Computed values

Formula & Symmetry & Theory & Calculated band gap Eg [eV] \\
\hline
Ag8CuAs7Se16 & P-1 & r2SCANh & 0.0 \\